{"compound": "Cd4Hg3Te7 (cadmium mercury telluride)", "space_group": "Imm2", "system": "neutral vacant cadmium site (site 3 of 4), relative to the pure elements, supercell of 28 atoms", "method": "DFT-PBEsol", "energy of formation [eV]": 2.50}
{"compound": "YSc3Ni4", "space_group": "R-3m", "method": "PET-OMat-S (machine-learned potential)", "remark": "without LO-TO splitting", "ω_max(Γ) [1/cm]": 256}
{"compound": "VCo3Ni4", "space_group": "I4/mmm", "system": "(100) surface, 3.4 Å film", "method": "DFT (r2SCAN)", "remark": "doubtful", "surface energy per unit area [J/m^2]": 2.52}
{"compound": "intermetallic V5Au", "space_group": "Cmmm", "method": "hybrid DFT (HSE06)", "theoretical electronic band gap [eV]": 0.00}
{"compound": "V3CrAl2C2 (vanadium chromium aluminum carbide)", "space_group": "P3m1", "system": "(11-20) surface, 5.7 Å thick layer", "method": "DFT (r2SCAN)", "remark": "doubtful", "mean density of states in a window of roughly ±0.2 eV centred on E_F [states/eV per atom]": 0.597, "degree of spin polarisation around E_F [%]": 10.79, "highest spin moment of any atom [Bohr magnetons]": 2.740}
{"compound": "VIr5", "space_group": "Cmmm", "method": "rMS-RPBEl", "remark": "doubtful: it includes the strain energy of another functional's geometry", "formation enthalpy [eV/atom]": -0.35}
{"compound": "WCo7Rh", "space_group": "Imm2", "method": "DFT-PBEsol", "mean density of states in a window of roughly ±0.4 eV centred on E_F [states/eV per atom]": 1.323, "degree of spin polarisation around E_F [%]": -35.12, "highest spin moment of any atom [Bohr magnetons]": 1.289}
{"compound": "RhPoAt", "space_group": "C2/m", "system": "sheet, 3-layer", "method": "r²SCAN+D3(BJ)", "IP [eV]": 4.47}